Ge–O hydrolysis of SiGe oxide by liquid water (cluster model: Ge(OH)₂F-OSiH₃), microsolvated by 3 additional waters, in pure water, associative channel; B3LYP-D4/C-PCM (remark: this method missed its lab check); free energy difference at 25 °C between the two points that fix the ωB97M-V barrier (upper minus lower) 23.1 kJ/mol
gas-phase dissociative ionization e⁻ + Zn(allyl)Me → ZnMe + allyl⁺ + 2 e⁻; ωB97M-V//ωB97X-D3(BJ) (remark: not checked against measurements); thermodynamic threshold energy at 0 K 10.47 eV
amorphous oxide with a metal composition of In:Ga:Zn = 5:1:6, In atom (bonded to 5 O; to 6 O without the defect; 2.78 Å from the defect) at an O vacancy (charge +2; the missing O was bonded to 4 In; nearest metals In at 1.8 Å, In at 2.2 Å, In at 2.2 Å, In at 2.8 Å and In at 3.6 Å); DFT-r2SCAN (remark: such values missed their lab check, which had only other elements; a learned potential made the glass; includes a lasting rearrangement of the glass); C_Q(¹¹⁵In) 245 MHz; electric field gradient asymmetry parameter 0.70
amorphous oxide with a metal composition of In:Ga:Zn = 3:2:1, O atom (bonded to 1 In and 2 Ga; 3.98 Å from the defect) at interstitial H (charge -1; as a hydroxyl; nearest metals Ga at 2.4 Å, In at 2.8 Å, In at 2.9 Å, In at 3.1 Å and Ga at 3.1 Å); HSE06 on r2SCAN geometries (remark: such values missed their lab check; a learned potential made the glass; metals trap two of the electrons, and in HSE06 such forms are almost never as stable as charge +1; includes a lasting rearrangement of the glass); ¹⁷O NMR quadrupolar coupling parameter C_Q 6.38 MHz
clean Si-Co-Si trilayer-terminated CoSi₂(111), reacted SiHCl3 (split into Cl2Si (on Co and Si), H (on Si) and Cl (on Co and Si)), surface concentration Γ = 0.91 nm⁻²; r2SCAN on r2SCAN+rVV10 geometries (remark: other products may be lower); work function after adsorption 5.15 eV
α-Al₂O₃ (No. 167), Cᵢ defect, net spin moment: 1 μB for charge -1, 0 μB for charge -2; DFT-HSE06 (remark: such values missed their lab check); E(q = -1, Req of q = -2) − E(q = -1, Req of q = -1) 1.65 eV; dimensionless Huang–Rhys coupling constant S for the defect relaxing in charge state -1 from its charge -2 geometry 37; ħΩ (charge -1, -1/-2 configuration coordinate) 37 meV; E(q = -2, Req of q = -1) − E(q = -2, Req of q = -2) 2.03 eV; dimensionless Huang–Rhys coupling constant S for the defect relaxing in charge state -2 from its charge -1 geometry 32; ħΩ (charge -2, -1/-2 configuration coordinate) 57 meV
amorphous oxide with a metal composition of In:Ga:Zn = 4:2:3, In atom (bonded to 5 O; 3.95 Å from the defect) at an O vacancy (charge +2; the missing O was bonded to 1 In, 1 Ga and 1 Zn; nearest metals Zn at 2.2 Å, In at 2.2 Å, Ga at 2.3 Å, Zn at 3.3 Å and In at 3.4 Å); LAK on r2SCAN geometries (remark: such values missed their lab check, which had only other elements; a learned potential made the glass); C_Q(¹¹⁵In) -195 MHz
a-Si₃N₄ slab terminated by NH₂ (4.3 nm⁻²) and NH (4.3 nm⁻²), reaction N-H* + MoO2Cl2 → N-MoO2Cl* + HCl at a full inhibitor layer of CF3C2H4SH (bound by CF3C2H4SH + NH2* → C3H4SF3* + NH3; 3.4 per nm²), 1.16 nm² of surface per supercell; optB88-vdW//r2SCAN+rVV10 (remark: not checked against measurements; its edge-sharing tetrahedra may be unusually reactive; one patch of a glass that a learned potential made; the slab has a lower form); final-state energy with products adsorbed, relative to reactants at infinite separation 0.64 eV